transition-state theory on r2SCAN+rVV10 gives the reaction [C4H10O3P]H* + Hf(NMe2)4 → [C4H10O3P]Hf(NMe2)3* + HNMe2 (Hf(NMe2)4 = tetrakis(dimethylamido)hafnium) at a full inhibitor layer of butylphosphonic acid (bound by BuPO3H2 + OH* → PC4H10O3* + H2O; 3.4 per nm²) on amorphous TiO$_2$ surface bearing 4.1 OH groups per nm² (1.46 nm² cell, gas at 10 Pa) (remark: not checked against measurements; from a constrained structure, not a true saddle; one patch of a glass that a learned potential made; with estimated vibrations) a log10 of the pre-exponential factor for the reaction from the adsorbed state in s⁻¹ at 250 °C of 9.2, a lg(k/s⁻¹) for the reaction starting from the adsorbed state, 250 °C of 10.3, a decadic logarithm of the reverse reaction rate constant, k in s⁻¹, at 250 °C of 4.3 and a log10 of the reaction probability at 250 °C of -0.4.

HSE06 on r2SCAN geometries predicts that an In atom (bonded to 4 O; to 5 O without the defect; 2.71 Å from the defect) at an O vacancy (charge +2; the missing O was bonded to 3 In and 1 Zn; nearest metals Zn at 2.3 Å, In at 2.3 Å, In at 2.4 Å, In at 2.7 Å and Zn at 3.1 Å) in amorphous In-Ga-Zn oxide (In:Ga:Zn = 10:1:1) (remark: such values missed their lab check, which had only other elements; a learned potential made the glass) has a ¹¹⁵In nuclear quadrupole coupling constant (C_Q) of 284 MHz.

ωB97M-V//ωB97X-D3(BJ) gives gaseous BMe2(OH2) (name: aquadimethylboron) a B 2p character of the added electron's orbital in the dissociated anion of 42 %, a B 2s character of the added electron's orbital in the dissociated anion of 20 %, a H 1s character of the added electron's orbital in the dissociated anion of 15 %, an O 2p character of the added electron's orbital in the dissociated anion of 6 %, a fraction of the fragmented anion's excess-electron orbital lying outside the occupied free-atom shells of 11 % and a root-mean-square radius of the orbital occupied by the excess electron in the dissociated anion of 2.0 Å.

rev-vdW-DF2 gives B2 nickel monoaluminide [Pm$\bar{3}$m, cubic] a maximum phonon frequency without LO-TO splitting of 362 1/cm, a zero-point vibrational energy of 0.042 eV/atom and a phonon entropy at 298 K per mole of formula units of 53.2 J/(mol K).